Within r²SCAN, BaPbScTaO6 (R3m) is found to have an energy above the convex hull of competing phases of 8 meV atom⁻¹.